Calculated properties

SG4 predicts that ordered ZrSi$_{0.75}$Ge$_{0.25}$Te$_{0.5}$Se$_{0.5}$ in Fmm2, no. 42 (remark: doubtful: it relaxed to a cell whose proportions differ from the given one's by over 8%) has a ΔH$_{mix}$ relative to Zr$_{2}$Si$_{2}$TeSe (P4mm) and Zr$_{2}$Ge$_{2}$TeSe (P4mm) of 2.628 meV/atom.